DFT results

Q: What does DFT-LDA give for HfNbGe2O8 (P-4m2)?
A: The density of states within about 0.4 eV of the Fermi level is 0.174 states/eV per atom.

Task: estimate the PET-OMat-S (machine-learned potential) result for Sr2PtO2S2 (Imm2) (at 6 GPa).
Answer: volume 18.0 Å³ per atom